Computed values

## W$_4$Te$_7$S (space group Pm, #6), -0.75% (001) biaxial strain
HSEsol results
density of states within about 0.4 eV of the Fermi level: 0.137 states/eV per atom

## Ga$_2$PdNiZr$_8$ (space group P422, #89)
MACE-MPA-0 (machine-learned potential) results
volume: 20.0 Å³ per atom

## CdBaO$_2$ (space group P4/nmm, #129)
LDA results
median energy of the optical transitions: 6.290 eV

## Au$_4$LaGe$_3$ (space group P4/mmm, #123)
r2SCAN results
volume: 20.4 Å³ per atom

## AlCoPtMn (space group F$\bar{4}$3m, #216)
HSE06 results
bulk modulus: 152 GPa

## Al$_2$Mo$_3$ (space group P4/mbm, #127)
PET-MAD-S 1.6 (machine-learned potential) results
volume: 15.2 Å³ per atom

## Sb$_4$Se$_3$ (space group R$\bar{3}$m, #166), ε$_{biax}$ = +3% in the (0001) plane, all other strains zero
r²SCAN+D3(BJ) results
energy relative to the unstrained cell: 17.48 meV/atom
mean in-plane stress, positive in tension: 3.131 GPa

## Ti4Ge3O (space group Cmmm)
r2SCAN results
theoretical band gap: 0.00 eV

## Al$_3$B$_2$P$_3$As$_2$ (space group R3m, #160)
r2SCAN results
volume: 17.8 Å³ per atom

## CeAuOS (space group Cmme)
SevenNet-0 (machine-learned potential) results
remark: without LO-TO splitting
highest zone-center phonon frequency: 393 cm⁻¹

## SiSeS (space group Pccm, #49)
MACE-MPA-0 (machine-learned potential) results
remark: doubtful: it includes the strain energy of another functional's geometry
formation energy: -0.55 eV per atom

## Pb$_2$HfBaO$_6$ (space group P4mm, #99)
HSE06 results
volume: 14.8 Å³ per atom

## Ga$_2$In$_2$S$_3$Se (space group R3m, #160)
r²SCANh results
theoretical band gap: 1.76 eV

## hcp elemental iron (space group P6$_3$/mmc, #194), +3% [1$\bar{1}$00] uniaxial strain
HSE06 results
density of states within about 0.2 eV of the Fermi level: 0.836 states/eV per atom
mean Fermi velocity: 5.057 10⁵ m/s
energy relative to the unstrained cell: 15.04 meV/atom
uniaxial stress, positive in tension: 15.85 GPa

## Sn$_4$Ag$_2$Ni (space group C2/m, #12)
optB88-vdW results
density of states within about 0.2 eV of the Fermi level: 0.390 states/eV per atom

## pyrite-type platinum dinitride, +1% [001] uniaxial strain
mTASK results
mean electron effective mass: 0.48 electron masses

## monoclinic gallium sesquisulfide (space group Cc, #9), shear strain of +1.12% between the [001] and [010] directions
LDA results
mean electron effective mass: 0.25 electron masses

## Pt$_2$B (space group P4/mmm, #123)
r2SCAN results
formation energy: -0.11 eV per atom

## Nb$_6$Ti$_7$Li$_2$O$_{30}$ (space group P3, #143)
LAK results
theoretical smallest direct gap: 3.041 eV

## BiCaBaF (space group P4/nmm, #129)
PBE0 results
theoretical band gap: 2.29 eV

## Mo2STe3 (space group P3m1), +3% biaxial strain in the (0001) plane
LDA results
volume: 23.3 Å³ per atom

## CsAuS2 (space group Cmcm)
r2SCAN results
theoretical band gap: 1.29 eV

## NiCoB$_2$ (space group Amm2, #38)
PBEsol results
density of states within about 0.2 eV of the Fermi level: 0.512 states/eV per atom
mean Fermi velocity: 3.303 10⁵ m/s

## Heusler AlRu$_2$Ti
SevenNet-0 (machine-learned potential) results
volume: 14.2 Å³ per atom